DFT results

r²SCAN+U gives triclinic MnNbO4 in P-1, #2 a magnetic moment of 0.00 μB per atom.

DFT-r2SCAN gives hexagonal BaSrTaMoO6 in P6_3/mmc, #194 a magnetic moment of 0.00 μB per atom.

r²SCAN+D4 predicts that trigonal Y2GeI2 in P-3m1, #164 has a magnetic moment of 0.00 μB per atom.

DFT-r2SCAN gives cubic CdMn6O8 in Fm-3m, #225 a magnetic moment of 0.62 μB per atom.

DFT-r2SCAN gives orthorhombic MgH(BH4) in F222, #22 a magnetic moment of 0.00 μB per atom.

DFT-r2SCAN predicts that monoclinic Sc2ZrCl4 in C2/m, #12 has a magnetic moment of 0.00 μB per atom.

r²SCAN+U predicts that rhombohedral CoOsF6 in R-3, #148 (remark: the magnetic order is undecided) has a magnetic moment of 0.00 μB per atom.

r²SCAN+U gives cubic K2NaFeF6 in Fm-3m, #225 a magnetic moment of 0.00 μB per atom.

DFT-r2SCAN gives trigonal PdTiF6 in P312, #149 a magnetic moment of 0.00 μB per atom.

DFT-r2SCAN gives orthorhombic Cr2ReOsB2 in Fmm2, #42 a magnetic moment of 0.00 μB per atom.

DFT-PBE gives rhombohedral CsKSe in R-3m, #166 a magnetic moment of 0.00 μB per atom.

r²SCAN+rVV10 predicts that monoclinic Sr3Ir2O9 in Cm, #8 has a magnetic moment of 0.00 μB per atom.

DFT-r2SCAN predicts that tetragonal SrIr2Ge2 in I4/mmm, #139 has a magnetic moment of 0.00 μB per atom.

r²SCAN+rVV10 gives NdP3O9·3H2O in P-6 (remark: 4f moments left out) a magnetic moment of 0.00 μB per atom.

DFT-r2SCAN gives trigonal Mg2TiC2 in P-3m1, #164 a magnetic moment of 0.00 μB per atom.

DFT-r2SCAN predicts that orthorhombic NaEuAu2 in Amm2, #38 has a magnetic moment of 1.79 μB per atom.

r²SCAN+rVV10 predicts that tetragonal CsAgI2 in I-42d, #122 has a magnetic moment of 0.00 μB per atom.

r²SCAN+U predicts that monoclinic CoVO3F in Pc, #7 has a magnetic moment of 0.00 μB per atom.

DFT-r2SCAN gives cubic HfIr2Be in Fm-3m, #225 a magnetic moment of 0.00 μB per atom.

DFT-r2SCAN gives monoclinic Lu2ZrO3F4 in C2, #5 a magnetic moment of 0.00 μB per atom.

r²SCAN+rVV10 gives rhombohedral FeZrI3Cl3 in R3, #146 a magnetic moment of 0.00 μB per atom.

r²SCAN+rVV10 gives WTeSe in P63mc a magnetic moment of 0.00 μB per atom.

r²SCAN+U predicts that Cs2CoF6 in Fm-3m (remark: the magnetic order is undecided) has a magnetic moment of 0.11 μB per atom.

DFT-r2SCAN gives trigonal Y2MgNi3Sb3 in P3m1, #156 a magnetic moment of 0.00 μB per atom.

DFT-PBE gives MnFe2As in Fm-3m a magnetic moment of 1.00 μB per atom.

DFT-HSE06 gives LuHfSbO6 in P312 a magnetic moment of 0.00 μB per atom.

DFT-r2SCAN gives tetragonal CaYAlO4 in P4/nmm, #129 a magnetic moment of 0.00 μB per atom.

r²SCAN+U predicts that trigonal Fe2ScF9 in P-3m1, #164 has a magnetic moment of 0.00 μB per atom.

DFT-r2SCAN gives monoclinic LiV3O6 in Cm, #8 a magnetic moment of 0.40 μB per atom.

r²SCAN+U gives LiVO(PO4) in P-1 a magnetic moment of 0.00 μB per atom.

DFT-r2SCAN predicts that monoclinic B9O in C2/m, #12 has a magnetic moment of 0.00 μB per atom.

r²SCAN+U gives Fe3VO6 in R-3 a magnetic moment of 0.30 μB per atom.